Compound, System, Method, Remark, Zn 2p binding energy relative to the average for zinc in the defect-free film [eV]
amorphous InGaZnO4, "Zn atom (neighbours O at 1.89, 1.96 and 2.11 Å; H at 1.59 Å; nearest metal Ga at 2.92 Å; 1.59 Å from the defect) at interstitial H (charge -1; as H on metal; nearest metals Zn at 1.6 Å, In at 1.9 Å, Zn at 2.6 Å, Ga at 3.0 Å and In at 3.3 Å)", HSE06 ΔSCF on r²SCAN geometries, "not checked against measurements; a learned potential made the glass; usually not the lowest form at this charge; without the cell's charged background, about 0.2 eV higher per unit of positive charge", -0.02